Fm-3m Ag(100) on P4/nmm BaHfN2(001) by r2SCAN+rVV10 with HSE06 band edges (remark: this method failed a lab check: a barrier's change between two metals on one substrate) => electron barrier 1.06 eV, hole barrier 1.08 eV
Ru2Si/α-Ga2O3(11-20) stack by r2SCAN with HSE06 band edges (remark: this method failed its lab check) => electron barrier 0.94 eV, hole barrier 3.68 eV
ScPd/GaN(0001) stack by r2SCAN with HSE06 band edges (remark: this method failed its lab check) => electron barrier 0.50 eV, hole barrier 2.65 eV
ScAl3(110) (Pm-3m)/CaMg2N2(10-11) (P-3m1) interface by r2SCAN+rVV10 with HSE06 band edges (remark: this method failed a lab check: a barrier's change between two metals on one substrate) => electron barrier 1.10 eV, hole barrier 2.21 eV
HfTe2(0001) (P-3m1)/CdGeAs2(110) (I-42d) interface by r2SCAN+rVV10 with HSE06 band edges (remark: this method failed a lab check: a barrier's change between two metals on one substrate) => electron barrier 0.22 eV, hole barrier 0.23 eV
NbPd3/ZnO(000-1) stack by r2SCAN with HSE06 band edges (remark: this method failed its lab check) => electron barrier 0.25 eV, hole barrier 2.25 eV
Bi(0001) (R-3m)/BeO(10-10) (P63mc) interface by r2SCAN+rVV10 with HSE06 band edges (remark: this method failed a lab check: a barrier's change between two metals on one substrate) => electron barrier 5.06 eV, hole barrier 4.53 eV
ZrC/BeTe(001) stack by r2SCAN with HSE06 band edges (remark: this method failed a lab check: a barrier's change between two contacts on one III–V crystal; this method failed a lab check: a barrier's change between two nitrides or other such compounds on Si or Ge) => electron barrier 1.73 eV, hole barrier 0.68 eV
NbRh/GaN(000-1) stack by r2SCAN with HSE06 band edges (remark: this method failed its lab check) => electron barrier 0.64 eV, hole barrier 2.51 eV
NbRh on Ge(001) by r2SCAN with HSE06 band edges (remark: this method failed its lab check) => electron barrier 0.51 eV, hole barrier 0.14 eV
PdSn/InP(110) stack by r2SCAN with HSE06 band edges (remark: this method failed its lab check) => electron barrier 0.60 eV, hole barrier 0.73 eV
a-Ti0.7Ge0.3O2 deposited on InGaP2 by r2SCAN with hybrid band edges (remark: a learned potential made the glass; this method failed its lab check) => electron barrier 1.131 eV, hole barrier 2.682 eV
Al3Sc(111) on ZnF2(110) (rutile structure) by r2SCAN+rVV10 with HSE06 band edges => electron barrier 0.99 eV
Rh(111) (Fm-3m)/SrMg2N2(0001) (P-3m1) interface by r2SCAN+rVV10 with HSE06 band edges (remark: this method failed a lab check: a barrier's change between two metals on one substrate) => electron barrier 2.07 eV, hole barrier 0.88 eV
Al2SiO5(001) (andalusite type)–Au(001) interface by r2SCAN+rVV10 with HSE06 band edges => electron barrier 4.03 eV
HfAl3/AlGaN2(0001) stack by r2SCAN with HSE06 band edges (remark: this method failed its lab check) => electron barrier 1.30 eV, hole barrier 2.88 eV
As impurity on a mixed (Ge,Si) site at the interface between NiSi0.5Ge0.5(010) and Si0.5Ge0.5(001), areal density 1.62 × 10¹⁴ cm⁻² by DFT-HSE06 (remark: a nearly equal site gives another shift; an idealized interface; the same calculation in r2SCAN failed its lab check) => electron barrier 0.54 eV, hole barrier 0.38 eV
MoRh3/O-terminated diamond(001) stack by r2SCAN with HSE06 band edges (remark: this method failed its lab check) => electron barrier 3.25 eV, hole barrier 2.05 eV
a-La0.9Si0.1O1.55 deposited on GaAs by r2SCAN with hybrid band edges (remark: a learned potential made the glass; this method failed its lab check) => electron barrier 2.08 eV, hole barrier 2.129 eV
Ti2Ga/InP(110) stack by r2SCAN with HSE06 band edges (remark: this method failed its lab check) => electron barrier 0.35 eV, hole barrier 0.99 eV
PdCu3/Ge(110) stack by r2SCAN with HSE06 band edges (remark: this method failed its lab check) => electron barrier 0.58 eV, hole barrier 0.07 eV
Bi(0001) (R-3m)/Ca4P2O(101) (I4/mmm) interface by r2SCAN+rVV10 with HSE06 band edges (remark: this method failed a lab check: a barrier's change between two metals on one substrate) => electron barrier 1.11 eV, hole barrier 0.93 eV
LaTe(100) (Fm-3m)/ScNiSb(110) (F-43m) interface by r2SCAN+rVV10 with HSE06 band edges (remark: this method failed a lab check: a barrier's change between two metals on one substrate) => electron barrier 0.23 eV, hole barrier 0.13 eV
ZrNi3 on F-terminated diamond(111) by r2SCAN with HSE06 band edges (remark: this method failed its lab check) => electron barrier 0.31 eV, hole barrier 4.99 eV